crystal	method	remark	shortest adsorbate-to-substrate Br–W bond distance [Å]	longest Br-B bond length in the adsorbate [Å]
BBr₃/W(110) adsorption system	rev-vdW-DF2	some starts fell apart, so it may be short-lived	2.76	1.94